Calculated properties

Cs$_{3}$Al$_{2}$F$_{9}$ (P6$_{3}$/mmc) | r2SCAN | electronic contribution to the dielectric constant: 2.11 | ε$_{ion}$: 4.20 | optical index n: 1.45 | birefringence Δn: 0.011 | R (below E$_{g}$): 0.034 | α$_{el}$: 15.8 Å³ per formula unit
CsSr2Cl5 (Immm), at 300 K | r²SCAN+rVV10 | 50% thermal conductivity accumulation frequency: 43 cm-1 | 90% thermal conductivity accumulation frequency: 149 cm-1